GaAlAs₂ [P3m1, no. 156], -0.8% isotropic strain within the (0001) plane
functional: DFT (PBE)
V/N: 23.7 Å³/atom

NiAuZn2Ge2 [R3m]
functional: DFT (PBEsol)
V/N: 16.4 Å³/atom

GdYO₃ [P3m1, no. 156]
functional: MACE-MPA-0 (machine-learned potential)
E_form: -3.62 eV atom⁻¹

Ba3In2O3Te3 [Imm2]
functional: LAK
remark: doubtful: it includes the strain energy of another functional's geometry
E_form: -1.60 eV atom⁻¹

Ni₂GeSi [P2₁/m, no. 11], +1.2% isotropic strain within the (001) plane
functional: DFT (PBEsol)
longest Si bond length in the first coordination shell: 2.405 Å
ε⊥ (normal to the (001) plane): -1.235 %

In₂PbGeO₄ [P3̄m1, no. 164], at a pressure of 4 GPa
functional: DFT-LDA
V/N: 14.8 Å³/atom

ZrTi₃V₂N₆ [Pmm2, no. 25], +1.6% equibiaxial strain in (001), other strain components zero
functional: PET-MAD-S 1.6 (machine-learned potential)
strain-induced change in total energy: 9.022 meV per atom
average in-plane stress (tensile positive): 9.008 GPa

Pb₆SSe₂Te₃ [C2, no. 5], +2.4% isotropic strain within the (100) plane
functional: DFT (PBE)
harmonic average of the effective mass of holes over crystal directions: 0.175 m0
strain-induced change in total energy: 4.799 meV per atom
average in-plane stress (tensile positive): 0.976 GPa

Al3SbAs2 [P3m1], -4.5% biaxial strain in the (0001) plane, other dimensions held
functional: MACE-MPA-0 (machine-learned potential)
lowest optical phonon frequency at Γ (imaginary shown as negative): 52.64 1/cm

TiWCO [R3m]
functional: RPBE
calculated E_gap: 0.00 eV

Au3Cl2Br [Immm]
functional: SCAN
remark: doubtful: it includes the strain energy of another functional's geometry
E_form: 0.19 eV atom⁻¹

Fe₅Co₃Pt₂ [P4/mmm, no. 123], -3% isotropic strain within the (001) plane
functional: DFT (PBEsol)
V/N: 11.7 Å³/atom

Si₅C₃Ge₂ [R3m, no. 160], +1.12% [0001]/[11̄00] shear strain
functional: DFT (PBEsol)
density of states within about 0.2 eV of the Fermi energy: 0.233 states/eV per atom
strain-induced change in total energy: 0.112 meV per atom
tangential stress: 0.274 GPa

MgPbO₂ [P4mm, no. 99], constrained to the MgSnO₂ lattice
functional: SCAN
calculated E_gap: 2.17 eV

Cu2InSn [P4/mmm], on the lattice of Ag2InSn
functional: WC
remark: doubtful
density of states within about 0.2 eV of the Fermi energy: 0.388 states/eV per atom

ScInN₂ [R3̄m, no. 166], uniaxial strain ε = -1.5% along [0001]
functional: optB88-vdW
remark: doubtful
harmonic average of the effective mass of holes over crystal directions: 0.639 m0